Formula & Space group & Case & Method & Remark & Result & experimental value \\
\hline
In$_{2}$GaP$_{2}$Sb & I$\bar{4}$m2 & at 2 GPa & r2SCAN & - & lattice constant a 4.172 Å; lattice constant c 17.81 Å; density 5.176 g/cm³; mean distance to the nearest neighbour 2.514 Å; shortest distance from Sb to its first shell of neighbours 2.736 Å; longest distance from Sb to its first shell of neighbours 2.736 Å & - \\
K$_{2}$Li$_{2}$ThO$_{4}$ & C2/m & -0.75% biaxial strain in the (001) plane & PBEsol & - & lattice constant a 12.13 Å; lattice constant b 3.590 Å; lattice constant c 8.632 Å; density 4.568 g/cm³; mean distance to the nearest neighbour 2.169 Å; shortest distance from Li to its first shell of neighbours 1.913 Å & - \\
Cs$_{2}$Se$_{2}$O$_{5}$ & P1 & - & PBEsol & doubtful & lattice constant a 5.357 Å & - \\
GaB4As3PSb & P1 & -0.8% uniaxial strain along [100] & r2SCAN & - & lattice constant a 4.982 Å; lattice constant b 6.103 Å; lattice constant c 6.116 Å; density 5.235 g/cm³; mean distance to the nearest neighbour 2.086 Å; shortest distance from B to its first shell of neighbours 1.985 Å & - \\
AlN & Fm$\bar{3}$m & - & HSE06 & - & lattice constant a 4.030 Å; density 4.159 g/cm³; mean distance to the nearest neighbour 2.015 Å & a = 4.043 Å (rock salt (B1)); AlN (wurtzite, P63mc): density 3.25 g/cm³ (300 K) \\
MgMnCo$_{2}$ & P4/mmm & -2.25% biaxial strain in the (001) plane & r2SCAN & - & lattice constant a 2.799 Å; lattice constant c 6.242 Å; density 6.696 g/cm³; mean distance to the nearest neighbour 2.458 Å; shortest distance from Co to its first shell of neighbours 2.391 Å; longest distance from Co to its first shell of neighbours 2.799 Å & - \\
RhPtNiAl3 & P4mm & - & PBEsol & - & lattice constant a 2.931 Å; lattice constant c 9.136 Å; density 9.262 g/cm³; mean distance to the nearest neighbour 2.541 Å & - \\
PbHfO$_{3}$ & R3m & at 5 GPa & HSE06 & - & lattice constant a 5.779 Å; lattice constant c 7.144 Å; density 10.46 g/cm³; mean distance to the nearest neighbour 2.094 Å; change in volume -3.130 % & - \\
Cd2Mg2STe2Se & Amm2 & - & r2SCAN & - & lattice constant a 4.398 Å; lattice constant b 8.830 Å; lattice constant c 12.30 Å; density 4.449 g/cm³; mean distance to the nearest neighbour 2.613 Å & - \\
Th$_{4}$N$_{4}$BrCl$_{3}$ & I4mm & - & r2SCAN & - & lattice constant a 5.787 Å; lattice constant c 14.35 Å; density 8.086 g/cm³; mean distance to the nearest neighbour 2.655 Å & - \\
LaPtSb & Cmcm & - & r2SCAN & - & lattice constant a 4.586 Å; lattice constant b 7.945 Å; lattice constant c 8.412 Å; density 9.877 g/cm³; mean distance to the nearest neighbour 2.892 Å; mean distance from Sb to its 3 nearest neighbours 2.648 Å & - \\
Th$_{2}$NAsO & P3m1 & +1.5% biaxial strain in the (0001) plane & r2SCAN & - & lattice constant a 4.119 Å; lattice constant c 6.913 Å; density 9.302 g/cm³; mean distance to the nearest neighbour 2.486 Å; shortest distance from As to its first shell of neighbours 3.046 Å; longest distance from As to its first shell of neighbours 3.596 Å & - \\
Sr$_{2}$GeO$_{4}$ & Ama2 & - & r2SCAN & - & lattice constant a 7.915 Å; lattice constant b 9.330 Å; lattice constant c 5.881 Å; density 4.770 g/cm³; mean distance to the nearest neighbour 1.940 Å & - \\
Ti$_{3}$Al$_{2}$ & R$\bar{3}$m & - & r2SCAN & - & lattice constant a 4.481 Å; lattice constant c 14.24 Å; density 3.976 g/cm³; mean distance to the nearest neighbour 2.721 Å & - \\
MgCdSTe & P3m1 & +0.5% uniaxial strain along [0001] & HSE06 & - & lattice constant a 4.351 Å; lattice constant c 7.120 Å; density 4.215 g/cm³; mean distance to the nearest neighbour 2.562 Å; shortest distance from S to its first shell of neighbours 2.442 Å; longest distance from S to its first shell of neighbours 2.623 Å & - \\
CaAlF$_{6}$ & Fm$\bar{3}$m & - & r2SCAN & - & lattice constant a 8.072 Å; density 2.287 g/cm³; mean distance to the nearest neighbour 1.848 Å & - \\